Calculated properties

With r2SCAN+rVV10, we obtain for the (11-20) surface of CoSc7I12 (R-3) (ending in I over I, I and Sc, from the bulk band edges) an EA of 4.2 eV.
Calculations on the (100) facet of platinum vanadium sulfide (Pt3V2S8) (Pbam, no. 55) (terminated by S over Pt, S, S, V and S, from the bulk band edges) with HSE06 yield an EA of 4.7 eV.
Calculations on the (101) surface of CsBa2Cr2F11 (I4/mmm) (ending in half a plane of Cs over 2 F, from the bulk band edges) with HSE06 yield an EA of 1.0 eV.
Calculations on the (11-20) facet of TiLaSbO6 (P312, no. 149) (terminated by 2 O over O, from the bulk band edges) with r2SCAN yield an EA of 4.1 eV.